Compound, Space group, Case, Theory, Remark, E_surf [J/m^2]
Hf3TiSn4O12, Pm, (010) surface, r2SCAN, -, 1.10
Ca2Al2O5, Ima2, (310) surface, r2SCAN+rVV10, may be polar, 1.84
chalcopyrite MgGeAs2, -, (102) surface, r2SCAN+rVV10, -, 0.80
Ca5Au2, C2/c, (312) surface, r2SCAN, -, 0.62
Sc4CoZn3, P4/mmm, (001) surface, r2SCAN, -, 1.47
Sc3GaO, Pm-3m, (111) surface, r2SCAN, -, 1.39
CsHoTe2, P6_3/mmc, (10-10) surface, r2SCAN+rVV10, -, 0.46
Os3Sn7, Im-3m, (321) surface, r2SCAN, -, 1.17
skutterudite Sn3Ir2Se3, -, "(10-11) surface, another cut", r2SCAN, may be polar, 0.95
Ti8C2N3, R-3m, (01-15) surface, r2SCAN, -, 2.60
BaAg2Te2, Pnma, (201) surface, r2SCAN, perhaps lowered by a distortion, 0.44
YWN2, Pnma, (112) surface, r2SCAN+rVV10, -, 2.15